First-principles data

PET-OMat-S (machine-learned potential) gives LaScNi4In2 (P-6m2) a GH of 33.35 GPa, a VRH-averaged elastic modulus E of 88.96 GPa, an elastic constant C11 of 150.7 GPa, an elastic constant C12 of 85.92 GPa, an elastic constant C13 of 58.30 GPa and an elastic constant C33 of 114.4 GPa. In the lab, Mn3GaN (cubic, Pm-3m) shows an ordered moment of 2.34 μB (for Mn, 4.2 K). r²SCAN predicts that Mn3GaN (P4/mmm) (remark: not the ground state) has a N(E) within ~0.4 eV of EF of 0.509 states/eV per atom, a frequency of the highest optical mode at Γ in the computed cell of 570.1 cm-1 and a highest spin moment of any atom of 3.298 μ_B.